Computed values

Calculations on gaseous MgHCl (name: chlorohydridomagnesium) with ωB97X-D3(BJ) yield an interatomic distance d(Mg-H) of 1.684 Å, an interatomic distance d(Mg-Cl) of 2.185 Å and a Cl–Mg–H angle of 180 °.
Calculations on gaseous MgH⁻ (singlet, anion of: magnesium monohydride) with ωB97X-D3(BJ) yield an interatomic distance d(Mg-H) of 1.882 Å.
With ωB97X-D3(BJ), we obtain for gaseous MgH2 (name: magnesium dihydride) a distance between the central Mg atom and a coordinating H atom of 1.703 Å and an angle H-Mg-H of 180 °.
Calculations on gaseous MgH(vinyl) (name: hydrido(vinyl)magnesium) with ωB97X-D3(BJ) yield a distance between the central Mg atom and a coordinating H atom of 1.701 Å, a distance between the central Mg atom and a coordinating C atom of 2.069 Å and a C–Mg–H angle of 178 °.
With ωB97X-D3(BJ), we obtain for gaseous MgH(iPr)⁺ (doublet, cation of: hydrido(isopropyl)magnesium) a distance between the central Mg atom and a coordinating H atom of 1.656 Å, a distance between the central Mg atom and a coordinating C atom of 2.253 Å and a C–Mg–H angle of 173 °.
Calculations on gaseous MgHCl⁻ (doublet, anion of: chlorohydridomagnesium) with ωB97X-D3(BJ) yield an interatomic distance d(Mg-H) of 1.780 Å, an interatomic distance d(Mg-Cl) of 2.325 Å and a Cl–Mg–H angle of 118 °.